{"formula": "HfZrSe2Te2", "sg": "C2/m", "xc": "HSE06+D3(BJ)", "DOS within ~0.2 eV of EF [states/eV per atom]": 0.088}